Calculated properties

r²SCAN predicts that an O atom (of a hydroxyl; neighbours In at 2.15 Å (which has 6 O), In at 2.23 Å (5 O); H at 0.963 Å; 0.96 Å from the defect) at interstitial H (charge -1; as a hydroxyl; nearest metals In at 2.7 Å, In at 2.8 Å, Ga at 3.2 Å, In at 3.5 Å and Zn at 3.5 Å) in non-crystalline InGaZnO$_{4}$ formed by cooling at 270 kelvin per picosecond (remark: not checked against measurements; a learned potential made the glass; it may ionize in a larger cell; metals trap two of the electrons, and in HSE06 such forms are almost never as stable as charge +1; without the cell's charged background, about 0.2 eV higher per unit of positive charge; with the core hole its sign may differ) has an initial-state O 1s core-level binding energy shift relative to the O average in the defect-free film of -0.11 eV and an initial-state O 1s core-level binding energy shift relative to the same atom in the defect-free structure of 1.03 eV.